With GGA-PBE, we obtain for face-centered cubic rhodium metal a B_0 of 258 GPa. Measurements on Rh (Fm-3m) find a bulk modulus of 270.4 GPa (measurement temperature between 1 and 300 K).
With SevenNet-0 (machine-learned potential), we obtain for CoRh2 (Fm-3m) a B_0 of 151 GPa.
Calculations on HfRuPtSi2 (I-4m2) with PET-OMat-S (machine-learned potential) yield a B_0 of 197 GPa.
Calculations on wurtzite aluminum antimonide (P63mc) with GGA-PBE yield a B_0 of 49 GPa. Experiment gives AlSb (F-43m) a bulk modulus of 59.3 GPa (single crystal, 300 K).
With GGA-PBEsol, we obtain for Hg3SSe2 (I-4m2) (at the lattice parameters of Cd3SSe2) a B_0 of 62 GPa.
With SevenNet-0+D3(BJ) (machine-learned potential), we obtain for ScAlO3 (scandium aluminate) (C2/m) a B_0 of 150 GPa. In the lab, ScAlO3 (GdFeO3-type perovskite, Pnma) shows a bulk modulus of 218 GPa (isothermal, from high-pressure compression).
With GGA-PBEsol, we obtain for ordered Ta0.5Nb0.5 (Pm-3m) a B_0 of 198 GPa.
Calculations on Zn2Hg2S3Se (R3m) with MACE-MPA-0 (machine-learned potential) yield a B_0 of 54 GPa.